Simulation summary

| Crystal | Case | Functional | Remark | Effective correlation energy U (charge 0) [eV] |
|---|---|---|---|---|
| interstitial H near the interface of SiO2 on 4H-SiC(1-100) | 1.8 Å into the amorphous SiO2 from interface 2, bonded to 1 O at charge +1, bonded to 1 O at charge -1 | HISS | one site in one model; involves a charge that breaks a bond of the interface's own; the H stays a proton, with its electrons on the stack's own atoms; the same calculation in HSE06 missed its lab check | 0.85 |